We ran rVV10 on monoclinic IO2F (Cc) (remark: without LO-TO splitting) and found that its highest zone-center phonon is 816 cm⁻¹.